Calculated properties

According to rev-vdW-DF2//PBE0-D3(BJ), the gas-phase reaction Al(CH3CH(CH2)CH3)2Br → Al(CH3CH(CH2)CH3)(CH3CHCH2)Br + CH3 (remark: not checked against measurements) has a Δ$_{r}$H(298 K) of 306.6 kJ mol⁻¹.

According to LAK on r²SCAN geometries, Bi-doped 3C-SiC (F-43m, 7.6×10²⁰ cm⁻³, 1.56% of Si sites substituted) (periodically repeated neutral dopants, lattice constants fixed at the undoped r2SCAN values, no SOC) (remark: not checked against measurements) has a free-electron-to-donor ratio n/N$_{D}$ of 1.

According to r²SCAN+rVV10, an inhibitor layer of trichloro(propyl)silane (bound by Si(nPr)Cl3 + H* → SiC3H7Cl2* + HCl) on methylated amorphous SiO2 (a model of SiOCH), with 2.8 Si-CH3 and 1.4 OH per nm² (1.45 nm² cell) (remark: this method missed its lab check on layers' densities and losses; another form might fill its gaps; one patch of a glass that a learned potential made; the slab may have a lower form; this layer may not form) has an areal density at saturation (limit: no sites left, or further molecules bound more than 0.6 eV less strongly than the first) of 0.7 molecules per nm².

According to DFT-r2SCAN, Sn$_{Y}$ in Al$_{3}$N$_{4}$Y in Cm, monoclinic (alloy with an ordered atomic arrangement) has a Bader charge on Sn for defect charge state q = +1 of 2.00 e.

At the r²SCAN+rVV10 level, wurtzite-type Al$_{0.75}$Sc$_{0.25}$N with lanthanum substituted on 8.33% of the cation sites ((0001) growth plane, 0% biaxial strain, disorder represented by a single quasi-random Al$_{32}$Sc$_{12}$La$_{4}$N$_{48}$ supercell) (remark: this method missed its lab check) shows an in-plane optical dielectric constant (perpendicular to c) of 5.28 and an electronic contribution-only relative permittivity ε$_{∞}$,33, 3 ∥ c of 5.42.

According to DFT-r2SCAN, Y$_{Si}$ in NiSi (nickel monosilicide) in Pnma, orthorhombic (element-rich limits at μ$_{i}$ = μ$_{i}$(pure element) or where a vacancy formation energy reaches zero, other compounds neglected) (remark: not checked against measurements) has a solution energy of Y under Ni-rich conditions, relative to bulk Y of 0.22 eV and a solution energy of Y under Si-rich conditions, relative to bulk Y of 1.17 eV.

At the transition-state theory on rev-vdW-DF2//r²SCAN+rVV10 level, tricarbonyl(cycloheptatriene)molybdenum adsorbed on a full inhibitor layer of acetylacetone (enol) (bound by Hacac + NH2* → C5H7O2* + NH3; 3.4 per nm²), less one molecule per cell, on NH$_{2}$/NH-terminated amorphous Si$_{3}$N$_{4}$ (4.3 NH$_{2}$/nm², 4.3 NH/nm²) (supercell area of 1.16 nm²) (remark: not checked against measurements; one patch of a glass that a learned potential made; the slab has a lower form; with estimated vibrations) shows an Arrhenius activation energy of molecular desorption at 250 °C of 0.58 eV, a decadic logarithm of the molecular desorption rate constant in s⁻¹ at 150 °C of 11.0 and a decadic logarithm of the molecular desorption rate constant in s⁻¹ at 250 °C of 12.4.

According to r²SCAN molecular dynamics, the recoil ejection of O from the surface of initially bare TiN(100), then modified (N replaced by 2 O: 5.6 per nm²) (O bonded to 2 Ti atoms of the slab and 0.02 Å lower than the highest atom, initial velocity along the outward normal, 0.71 nm² supercell, T = 0 K) (remark: not checked against measurements; from the kinematics of one elastic head-on hit from behind, so not a sputtering threshold) has an incident He ion energy E$_{i}$ at which T$_{max}$ reaches the recoil threshold of 18.1 eV, an incident Ne ion energy E$_{i}$ at which T$_{max}$ reaches the recoil threshold of 11.8 eV, an incident Ar ion energy E$_{i}$ at which T$_{max}$ reaches the recoil threshold of 14.2 eV, an incident Kr ion energy E$_{i}$ at which T$_{max}$ reaches the recoil threshold of 21.6 eV, an incident Xe ion energy E$_{i}$ at which T$_{max}$ reaches the recoil threshold of 30.0 eV and a threshold electron energy for knock-on ejection of 78.7 keV.

At the harmonic transition-state theory on rev-vdW-DF2 level, the elementary step Co(CH$_{2}$CHCH)(CO)$_{3}$* → Co(CO)$_{3}$* + CH$_{2}$CHCH* on CoSi(100) with mixed Co/Si termination (remark: this method missed its lab check on barriers; no saddle, as the path falls straight to the products) shows a log10 of the backward rate constant in site⁻¹ s⁻¹ at 300 °C and unit coverages of 4.7.

According to LAK on r²SCAN geometries, a Ga atom (bonded to 4 O; 3.90 Å from the defect) at an O vacancy (charge +2; the missing O was bonded to 1 In, 1 Ga and 1 Zn; nearest metals In at 1.9 Å, Zn at 2.0 Å, Ga at 2.5 Å, Ga at 3.1 Å and Ga at 3.3 Å) in amorphous InGaZnO4 (cooled at 270 K/ps) (remark: such values missed their lab check; a learned potential made the glass) has a ⁷¹Ga QCC (C_Q) of 14.9 MHz.

At the r²SCAN+rVV10//rev-vdW-DF2 level, the reaction MoH2(EtCp)2* + O* → MoH2(EtCp)* + cyclo[C(CH2CH3)(O)CHCHCHCH]* on Mo(110) (remark: this method puts whole depositions too far uphill) shows a reaction energy E$_{rxn}$, non-interacting separate adsorbates of 1.19 eV.

According to PBEsol ΔSCF on r²SCAN+rVV10 geometries, a surface Co atom (bonded to 7 Si, and to C of the adsorbate; 0.5 Å below the adsorbate-free surface's top heavy atom) beside reacted CF2 (split into CF (on Co and Si) and F (on Si)) on bare CoSi$_{2}$(111) slab whose topmost trilayer is Si–Co–Si (adsorbate coverage of 0.91 per nm²) (remark: its lab check passed, but had no case like this; other products may be lower) has a XPS chemical shift of Co 2p3/2 from the substrate component of -0.21 eV.

At the r²SCAN-D4//ωB97X-D3(BJ) level, the gas-phase dissociative electron attachment e⁻ + SnH2(NMe2)2 → SnH(NMe2)2⁻ + H (remark: not checked against measurements) shows a thermodynamic energy threshold E$_{thr}$ at 0 K of 0.80 eV.

According to transition-state theory on rev-vdW-DF2//r²SCAN+rVV10, the reaction Hf(OtBu)4 → Hf(OtBu)3* + OtBu* (Hf(OtBu)4 = tetrakis(tert-butoxo)hafnium) at a full inhibitor layer of butanethiol (bound by BuSH → C4H9* + S* + ½ H2; 2.7 per nm²) on clean W(110) (1.48 nm² slab cell, gas phase at 10 Pa) (remark: not checked against measurements; the inhibitors move aside, over an unknown barrier; with estimated vibrations) has a lg(k/s⁻¹) for the reaction starting from the adsorbed state, 250 °C of -22.2.

According to transition-state theory on ωB97M-V//PBE0-D3(BJ), the gas-phase reaction SiH(NMe2)3 → Si(NMe2)2 + HNMe2 (remark: not checked against measurements) has a base-10 logarithm of the high-pressure limiting rate constant (in s⁻¹) at 200 °C of -19.7, a base-10 logarithm of the high-pressure limiting rate constant (in s⁻¹) at 300 °C of -13.8 and a base-10 logarithm of the high-pressure limiting rate constant (in s⁻¹) at 400 °C of -9.7.

At the RPBE//rev-vdW-DF2 level, NH adsorbed on Rh(211) (remark: the same calculation in rev-vdW-DF2 missed its lab check) shows a ΔE$_{f}$ [NH$_{3}$(g)/H$_{2}$(g) reference] of 0.25 eV.